First-principles data

rev-vdW-DF2 gives SiH3CH3 adsorbed on Si-terminated tetragonal WSi2(112) precovered with 18.5 W per nm² (1.24 nm² cell) (remark: this method missed its lab check on clean surfaces; an adsorbed state may be short-lived; it may split as it lands; the layer is metastable) an adsorption energy, with more negative values meaning stronger binding of -2.83 eV. ωB97X-D3(BJ) predicts that gaseous Zr(NHtBu)(OMe)3 (name: (tert-butylamido)trimethoxozirconium) has a max. bond angle O-Zr-O of 111 deg. harmonic transition-state theory on optB88-vdW//rev-vdW-DF2 predicts that the reaction CpH* → (Cp)* + H* on Si-terminated HfSi(210) (axes b < c < a) (remark: the same calculation in rev-vdW-DF2 missed its lab check on barriers; the saddle is mainly another motion than the bond's breaking) has a decadic logarithm of the forward rate coefficient in s⁻¹ at 200 °C of 9.5, a decadic logarithm of the forward rate coefficient in s⁻¹ at 300 °C of 10.2, a decadic logarithm of the forward rate coefficient in s⁻¹ at 400 °C of 10.7, a common logarithm of the rate constant of the back reaction in s⁻¹ per site, at 300 °C and unit coverages of 2.9 and a log10 of the reaction probability per incident gas molecule at 300 °C of 0.0. transition-state theory on RPBE with r²SCAN+rVV10's prefactor gives a single Ir adatom on Au(111) under 1.5% of biaxial compression (remark: not checked against measurements; functionals disagree on its spin; the prefactor is assumed, and may be tenfold off) a k_ex per path, adatom ↔ surface atom (T = 25 °C) of 130000 s⁻¹, a k_ex per path, adatom ↔ surface atom (T = 100 °C) of 3.7e+06 s⁻¹, a k_ex per path, adatom ↔ surface atom (T = 250 °C) of 1.6e+08 s⁻¹ and a k_ex per path, adatom ↔ surface atom (T = 400 °C) of 1.3e+09 s⁻¹. LAK on r²SCAN geometries predicts that an In atom (bonded to 5 O at 2.04 to 2.20 Å) in amorphous In-Ga-Zn oxide (In:Ga:Zn = 3:1:1) (defect-free, quenched sample 6) (remark: such values missed their lab check, which had only other elements; a learned potential made the glass) has a QCC C_Q for In-115 of 318 MHz. LAK on r²SCAN geometries predicts that an H atom (neighbours Ga at 1.55 Å (which has 3 O); nearest O at 2.55 and 2.60 Å) at an O vacancy holding two H (charge 0; as two H on metals; the missing O was bonded to 2 Ga and 1 Zn; nearest metals Ga at 1.8 Å, Ga at 2.4 Å, Zn at 2.6 Å, Ga at 3.0 Å and Ga at 3.6 Å) in amorphous In-Ga-Zn oxide (In:Ga:Zn = 1:4:1) (remark: such values missed their lab check, which had only other elements; a learned potential made the glass; includes a lasting rearrangement of the glass) has a ²H quadrupole coupling C_Q (eQV_zz/h) of 0.082 MHz and a quadrupolar asymmetry parameter η_Q of 0.06. r²SCAN ΔSCF on r²SCAN+rVV10 geometries gives a C atom (in CH3; bonded to 3 H, and to Ta of the surface) of reacted CH3F (split into CH3 (on Ta) and F (on Ta)) on adsorbate-free cubic-phase TaN(100) with structural distortion (surface coverage 0.65 nm⁻²) (remark: not checked against measurements; the thin slab distorts; the surface is metastable, as it has a lower form; the slab is probably too thin, so it may be 0.4 eV off; other products may be lower) a C 1s CLS (reference: C bonded to 3 H and F in CH₃F gas, WF of the adsorbate-free surface added) of -7.16 eV, an initial-state part of the C 1s shift (relative to C bonded to 3 H and F in gaseous CH3F, after adding the adsorbate-free surface's work function) of -3.63 eV and a final-state (screening) part of the C 1s shift (relative to C bonded to 3 H and F in gaseous CH3F, after adding the adsorbate-free surface's work function) of -3.53 eV. RPBE//rev-vdW-DF2 predicts that Ru(acac)3* ⟶ Ru(acac)2* + acac* over Ru(0001) at a precoverage of 5.7 NH nm⁻² (1.59 nm² cell, acac: acetylacetonate) (remark: the barrier may be far too high, as the path may not begin at the reactant's lowest pose; any barrier to entering the layer is left out; DFT didn't follow the whole path) has a transition-state energy relative to the gas-phase reactant of 3.49 eV. RPBE//rev-vdW-DF2 gives the reaction Mo(PF3)* → Mo* + PF3* on Si-terminated hexagonal MoSi2(10-11) (remark: only an estimate, as no saddle converged) an energy barrier for the surface reaction from the adsorbed initial state of 1.03 eV. binary-encounter-Bethe (BEB) theory on G0W0 levels//ωB97X-D3(BJ) predicts that gaseous W(CO)5(SMe2) (name: pentacarbonyl(dimethyl sulfide)tungsten) (remark: not checked against measurements) has a Maxwell-averaged electron ionisation rate coefficient ⟨σv⟩ at T_e = 2 eV of 1.7e-15 m³/s, a Maxwell-averaged electron ionisation rate coefficient ⟨σv⟩ at T_e = 3 eV of 9.4e-15 m³/s, a Maxwell-averaged electron ionisation rate coefficient ⟨σv⟩ at T_e = 5 eV of 4.8e-14 m³/s and a Maxwell-averaged electron ionisation rate coefficient ⟨σv⟩ at T_e = 10 eV of 2.2e-13 m³/s. HSE06 on r²SCAN geometries gives a Zn atom (with a share of the trapped electrons; neighbours O at 1.97, 2.08 and 2.12 Å; nearest metal In at 2.59 Å; 4.32 Å from the defect) at interstitial H (charge -1; as a hydroxyl; nearest metals Zn at 2.4 Å, Zn at 2.4 Å, Ga at 2.6 Å, In at 2.7 Å and Ga at 3.0 Å) in In-Ga-Zn oxide (amorphous, 1:3:6 metal atomic ratio) (remark: such values missed their lab check; a learned potential made the glass; metals trap two of the electrons, and in HSE06 such forms are almost never as stable as charge +1; includes a lasting rearrangement of the glass) a ⁶⁷Zn quadrupolar coupling constant C_Q of 25.6 MHz and a quadrupolar asymmetry parameter η_Q of 0.57. RPBE//rev-vdW-DF2 gives Al(CH3)3 adsorbed on Al-terminated θ-CuAl2(001) precovered with 1.1 iPr-amd per nm² (1.83 nm² cell, iPr-amd: N,N'-diisopropylacetamidinate) (remark: the same calculation in rev-vdW-DF2 missed its lab check on clean surfaces; the clean surface's cell may differ in width) an E_ads − E_ads(clean surface), positive if weaker of 0.49 eV. HSE06 predicts that a pair made of As on the Ga site and a Zn dopant on a Ga site (As_{Ga}–Zn_{Ga}) in zinc-blende gallium(III) arsenide [F-43m] (most stable geometry for each charge state) has a minimum principal component of the elastic dipole tensor, charge state -1, Fermi level at the valence band maximum (positive for expansion) of 1.8 eV, an elastic dipole tensor, middle principal component, q = -1, E_F at VBM, positive if the defect expands the lattice of 5.7 eV and a largest eigenvalue of the defect force-dipole tensor at charge -1, with the Fermi level at the valence band edge (positive when the defect expands the lattice) of 6.2 eV. optB88-vdW//rev-vdW-DF2 gives H₂/Al-terminated Al₃Ta(110) with an I precoverage of 6.5 nm⁻² (periodic surface cell of 1.4 square nanometres) (remark: the same calculation in rev-vdW-DF2 missed its lab check on clean surfaces; the layer has a lower arrangement that the search missed) an adsorption energy, with more negative values meaning stronger binding of -0.07 eV and an E_ads − E_ads(clean surface), positive if weaker of 0.00 eV. r²SCAN predicts that an O atom (neighbours Ga at 1.76 Å (which has 4 O), Ga at 1.90 Å (4 O), Ga at 2.05 Å (6 O); 3.6 Å from the defect) at an O vacancy with one H 2.3 Å away (charge -1; as H on metal; the missing O was bonded to 3 Ga; the metals nearest to the vacant site are Ga at 1.0 Å, Ga at 1.7 Å, Ga at 3.0 Å, Ga at 3.5 Å and Ga at 3.6 Å) in a-Ga₂O₃ (remark: not checked against measurements; a learned potential made the glass; metals trap two of the electrons; includes a lasting rearrangement of the glass; without the cell's charged background, about 0.2 eV higher per unit of positive charge; with the core hole its sign may differ) has an initial-state O 1s core-level shift (CLS) from the mean O binding energy in the defect-free film of -0.73 eV and an initial-state oxygen 1s core-electron binding energy minus that of the same atom without the defect of -1.20 eV. r²SCAN predicts that an O vacancy holding two H (charge 0) in a-In-Zn-O (cation ratio In:Zn = 1:1) (remark: not checked against measurements; a learned potential made the glass; with the core hole its sign may differ; some sites aren't minima in HSE06; some sites include a lasting rearrangement of the glass) has a site-averaged initial-state chemical shift of the O 1s binding energy (mean for neighbouring O atoms up to 4 Å from the defect, relative to their own defect-free values, 7 defect sites) of -0.02 eV, a defect-induced change in the average initial-state 1s binding energy of the same oxygen atoms within 4 Å of the defect (minimum across 7 sites) of -0.16 eV, an initial-state O 1s ⟨E_B(with defect) − E_B(without defect)⟩ over the same O atoms within 4 Å of the defect (maximum of 7 sites) of 0.12 eV and a scatter (1σ) of the initial-state O 1s binding-energy shift among 7 sites, each averaged over the O within 4 Å of the defect, relative to the same atoms without it of 0.09 eV.